| Crystal | Space group | Case | Method | Closest O-Mo contact [Å] | Closest O-C contact [Å] | Separation of the oxygen atom from the closest ideal O-neighboring molybdenum lattice site [Å] | O jump distance [Å] |
|---|---|---|---|---|---|---|---|
| Mo2C | Pbcn | O migration by the interstitial mechanism, at the highest saddle for diffusion in three dimensions, O next to 4 Mo and 3 C | r2SCAN | 1.94 | 2.28 | 1.55 | 1.62 |